Simulation summary

Within DFT (r2SCAN), SrTiH₄ (strontium titanium hydride) [R3̄m, No. 166] is found to have a stiffness matrix element C33 of 175.6 GPa, a stiffness matrix element C44 of 51.89 GPa, a polycrystalline Poisson's ratio ν (Hill average) of 0.266, an isotropic aggregate VP of 5.866 km/s, a transverse acoustic velocity vT in polycrystalline form of 3.313 km/s and a Debye characteristic temperature from elastic data of 498.0 K.
intermetallic TaW₆Ti [P4/mmm, No. 123] was studied in rev-vdW-DF2, where its mean density of states in a window of roughly ±0.2 eV centred on EF equals 0.558 states/eV per atom.
Within SCAN+rVV10, Nb₄CrFeB₄ (niobium chromium iron boride) [P4/m, No. 83] (remark: doubtful: it includes the strain energy of another functional's geometry) is found to have a heat of formation of -0.65 eV per atom.
Within optB88-vdW, LaO₄Sb [I4₁/a, No. 88] is found to have a calculated energy band gap of 2.86 eV.
Within DFT (PBEsol), K₂PdSe₂ (potassium palladium selenide) [Cmc2₁, No. 36] (remark: doubtful) is found to have a reflectance at 589 nm of 40.44 % and an optical constant k at λ = 589 nm of 1.856.
Mo₃Se₂Te₆Zr [P3m1, No. 156] (constrained to the TiMo₃Se₂Te₆ lattice) was studied in r²SCAN+rVV10, where its mean density of states in a window of roughly ±0.4 eV centred on EF equals 0.261 states/eV per atom.
Ca2TaHfO6 [R3] was studied in MS-PBEl (remark: doubtful: it includes the strain energy of another functional's geometry), where its heat of formation equals -3.00 eV per atom.
Ge₂Hf₃Ni₃Si [P6̄2m, No. 189] was studied in hybrid DFT (HSE06), where its calculated energy band gap equals 0.00 eV.